We ran r²SCAN on a slab model of the (100) surface of Ni3Ge (about 9 Å thick, with Pd for the outermost Ni) and found that its work function is 4.85 eV.
When the (010) surface of Pb4Cd2S3Se3 (C2/m) (6.2 Å film) is calculated with HSE06 (remark: doubtful: it includes the strain energy of another functional's geometry), the surface energy is 0.51 J/m².
When a neutral O interstitial in BaH4O3 (Pmc2_1) (32-atom cell, from the pure elements) is calculated with r2SCAN+rVV10 (remark: doubtful: it includes the strain energy of another functional's geometry), the formation energy is 0.77 eV.
When In substituting for Si (site 5 of 5) in PtNi3Si5 (P3m1) (1 in 20) is calculated with r²SCAN, the substitution energy is 1.48 eV.
When a Sc4CN(010) slab (C2/m) (9.7 Å film) is calculated with MACE-MPA-0 (machine-learned potential), the surface energy is 1.64 J/m².
We ran LDA on a neutral Ga vacancy (site 3 of 4) in Ga4TeSe3 (Pmn21) (32-atom cell, from the pure elements) (remark: doubtful: it includes the strain energy of another functional's geometry) and found that its formation energy is 2.30 eV.
We ran r2SCAN+SOC on the neutral Hf vacancy in HfTi4C2N3 (R3m) (40-atom cell, from the pure elements) (remark: doubtful: it includes the strain energy of another functional's geometry) and found that its formation energy is 4.58 eV.
When TiVZn4 (P4/mmm) is calculated with r²SCAN, the calculated band gap is 0.00 eV.
We ran PBEsol0 on As2S5 (C2/c) and found that its calculated widest gap near the Fermi level is 2.819 eV and its calculated gap between filled and empty levels is 2.819 eV. As measured, As2S5 (amorphous) has an optical gap of 2.2 eV (optical absorption edge).
When a SnSTe(110) slab (Imma) (5.5 Å film) is calculated with PBEsol, the mean distance to the nearest neighbour is 2.598 Å, the distance between the film's outermost nuclei is 3.666 Å and the shortest distance between two atoms is 2.426 Å.
When CsCd4PAs2 (P4/mmm) is calculated with N12, the volume is 26.5 Å³ per atom.
When Mo substituting for vanadium in Ta2NbVN4 (P-6m2) (1 in 4) is calculated with HSE06, the calculated gap between filled and empty levels is 0.000 eV.
We ran HSE06 on Au substituting for Pt (site 2 of 2) in PtSi3As2 (P1) (1 in 6) (remark: doubtful: it includes the strain energy of another functional's geometry) and found that its substitution energy is 2.79 eV.
We ran PBEsol+DMFT on Co4NiCu3 (R-3m) and found that its largest lasting moment of a d shell in the paramagnet is 0.993 μB and its largest instantaneous moment of a d shell is 1.652 μB.
When Ir substituting for Sb (3-fold site) in stibnite (Sb2S3) (1 in 24) is calculated with r2SCAN+D3(BJ), the mean distance from the doped site to its 3 nearest neighbours is 2.364 Å and the change in volume per atom is -1.119 %.
When Zr3Ta3Ir2 (R32) is calculated with PBEsol, the formation energy is -0.42 eV per atom.